Calculated properties

compound, system, theory, remark, result
vitreous Y2Si2O7, "reaction Y-O + HF → Y-F + H-O of one molecule with one Y-O bond, at one 2.26 Å bond picked for a low transition state and for a low product, with the attacked Y bonded to 8 O, and the leaving O to 1 Si and 2 Y at angles of 98° and 141° to the bond, in the product", r2SCAN+rVV10, a learned potential made the glass; other bonds change too; the molecule falls apart with no barrier; the attacked bond doesn't fully break, distance between the attacked Y and the leaving O 2.47 Å; Y···F separation of the attacked centre and the guest molecule's F 2.16 Å; r(F_mol···H_transferred) 3.28 Å; O(leaving)–H(transferred) distance 1.00 Å
amorphous Y2O3, "reaction Y-O + H2O → Y-OH + H-O of one molecule with one Y-O bond, at one 2.27 Å bond picked for a low product and as typical, with the attacked Y bonded to 7 O, and the leaving O to 4 Y at angles of 93°, 123° and 133° to the bond, in the product", r2SCAN+rVV10, a learned potential made the glass; other bonds change too; the attacked bond doesn't fully break, distance between the attacked Y and the leaving O 2.29 Å; Y···O separation of the attacked centre and the guest molecule's O 2.76 Å; r(O_mol···H_transferred) 4.17 Å; O(leaving)–H(transferred) distance 1.01 Å